Computed values

According to r2SCAN+rVV10, the reaction MoOCl4 → MoOCl4* (with its Mo=O added across a bond of the surface's Si, which opens) on amorphous SiO2 bearing 4.1 fluorine atoms per square nanometer (slab cell with a surface area of 1.45 nm²) (remark: one patch of a glass that a learned potential made; the slab has a lower form) has a length of the new Mo-O bond in the product of 1.91 Å and a length of the new O-Si bond in the product of 1.63 Å.